Computed values

SevenNet-l3i5 (machine-learned potential) run on orthorhombic Au2BaGa2Zr (Amm2) finished: highest Γ-point phonon frequency of the simulation cell = 176.1 1/cm
hybrid DFT (HSE06) run on orthorhombic Pb4S4TeZn (Imm2) finished: electron effective mass = 0.82 m_e
DFT (r2SCAN) run on monoclinic AgAu3Nb (Cm) finished: Au–neighbour distance averaged over the 12 closest atoms = 2.911 Å, Ag–neighbour distance averaged over the 12 closest atoms = 2.913 Å
WC run on monoclinic Cr5Ti (C2/m), -2.4% biaxial strain in the (010) plane, other dimensions held finished: density of states within about 0.2 eV of the Fermi energy = 0.610 states/eV per atom, elastic strain energy = 24.13 meV atom⁻¹, average in-plane stress (tensile positive) = -14.66 GPa
WC run on orthorhombic AuLaOS (Cmme) finished: K_0 = 89 GPa
AM05 run on trigonal Ag2FrRbTe2 (P-3m1) finished: theoretical bandgap = 0.41 eV
hybrid DFT (HSE06) run on monoclinic AsGa6P3Sb2 (Cm) finished: E_mix (ref. Ga2PAs and Ga2PSb, both Cm) = 3.266 meV atom⁻¹
HISS+SOC run on TlSe-type InGaTe2 (I4/mcm), at 1 GPa finished: volume per atom = 29.5 Å^3/atom